Crystal; Space group; Method; Result
Sr2Pt3AgBi4; P-4m2; r²SCAN+rVV10; "field gradient Vzz (Sr) -1.11 ×10²¹ V/m²; field gradient's asymmetry (Sr) 0.95; quadrupole coupling size (Sr) 8.18 MHz; highest NQR line (Sr) 1.26 MHz; field gradient Vzz (Ag) -1.33 ×10²¹ V/m²; field gradient's asymmetry (Ag) 0.00"
NaTl2CuF8; No. 2; r²SCAN+U; "field gradient Vzz (Na) -1.36 ×10²¹ V/m²; field gradient's asymmetry (Na) 1; quadrupole coupling size (Na) 3.41 MHz; highest NQR line (Na) 1.97 MHz; field gradient Vzz (Tl) 6.25 ×10²¹ V/m²; field gradient's asymmetry (Tl) 0.65"
Pt2PdIn; No. 11; DFT-r2SCAN; "field gradient Vzz (Pd) 5.73 ×10²¹ V/m²; field gradient's asymmetry (Pd) 0.27; quadrupole coupling size (Pd) 91.5 MHz; highest NQR line (Pd) 27.0 MHz; field gradient Vzz (In) 5.71 ×10²¹ V/m²; field gradient's asymmetry (In) 0.23"
Cs5Ac2F12; No. 12; DFT-r2SCAN; "field gradient Vzz (Ac) 18.5 ×10²¹ V/m²; field gradient's asymmetry (Ac) 0.68"
Sr3AlSn2; Pnma; DFT-r2SCAN; "field gradient Vzz (Al) 0.71 ×10²¹ V/m²; field gradient's asymmetry (Al) 0.40; quadrupole coupling size (Al) 2.52 MHz; highest NQR line (Al) 0.735 MHz"
Ta5NbMn4; P4/mmm; DFT-r2SCAN; "field gradient Vzz (Nb) 3.42 ×10²¹ V/m²; field gradient's asymmetry (Nb) 0.00; quadrupole coupling size (Nb) 26.5 MHz; highest NQR line (Nb) 4.42 MHz"
Sc5Mg4Rh; No. 123; DFT-r2SCAN; "field gradient Vzz (Rh) -2.60 ×10²¹ V/m²; field gradient's asymmetry (Rh) 0.00"
Ti4MnSb2; No. 140; DFT-r2SCAN; "field gradient Vzz (Ti) 1.65 ×10²¹ V/m²; field gradient's asymmetry (Ti) 0.02; quadrupole coupling size (Ti) 9.87 MHz; highest NQR line (Ti) 2.11 MHz; field gradient Vzz (Mn) -1.50 ×10²¹ V/m²; field gradient's asymmetry (Mn) 0.00"
Mn2Al5; No. 12; DFT-r2SCAN; "field gradient Vzz (Mn) -1.03 ×10²¹ V/m²; field gradient's asymmetry (Mn) 0.16; quadrupole coupling size (Mn) 8.21 MHz; highest NQR line (Mn) 2.45 MHz"
La2ZnMoO6; No. 2; r²SCAN+U; "field gradient Vzz (La) -13.6 ×10²¹ V/m²; field gradient's asymmetry (La) 0.70; quadrupole coupling size (La) 67.6 MHz; highest NQR line (La) 13.7 MHz; field gradient Vzz (Zn) 2.72 ×10²¹ V/m²; field gradient's asymmetry (Zn) 0.94"
RaHgBr4; I41/amd; r²SCAN+rVV10; "field gradient Vzz (Ra) -3.26 ×10²¹ V/m²; field gradient's asymmetry (Ra) 0.00; field gradient Vzz (Br) 28.6 ×10²¹ V/m²; field gradient's asymmetry (Br) 0.29; quadrupole coupling size (Br) 213 MHz; highest NQR line (Br) 108 MHz"
SrRu2Ga2C; No. 123; DFT-r2SCAN; "field gradient Vzz (C) 3.62 ×10²¹ V/m²; field gradient's asymmetry (C) 0.00"